First-principles data

r2SCAN+rVV10 predicts that RuBaTe (#187) (remark: doubtful) has a Fermi velocity averaged over the Fermi surface of 3.015 10⁵ m/s.

PET-OMat-S (machine-learned potential) gives LiAlC (F-43m) a K0 of 123 GPa.